Computed values

Within PET-OMat-S (machine-learned potential), manganese diboride (MnB₂) (space group #191) (under biaxial strain of -0.8% in the (0001) plane) is found to have an energy relative to the unstrained cell of 2.169 meV/atom and a mean in-plane stress, positive in tension of -5.764 GPa.
Within LDA, Co1 Cu1 Y1 (space group #74) (remark: doubtful: it includes the strain energy of another functional's geometry) is found to have an energy of formation of -0.15 eV per atom.
Within PBE+D3(BJ), Se5 Ta1 V1 (space group #6) (remark: doubtful: the gap is so narrow that the bands may be inverted) is found to have a hole mass (harmonic mean over directions) of 1.402 m_e.
Cu3 Nb1 S2 Se2 (space group #35) (under biaxial strain of +0.5% in the (001) plane) was studied in GGA-PBE, where its theoretical smallest direct gap equals 1.890 eV.